Computed values

| formula | space group | theory | ρ [g cm⁻³] | energy relative to the most stable decomposition products [meV atom⁻¹] | E$_{coh}$ per atom [eV atom⁻¹] |
|---|---|---|---|---|---|
| tetragonal YLaO$_2$Br$_2$ | P4mm | DFT (r2SCAN) | 5.28 | 26 | 5.97 |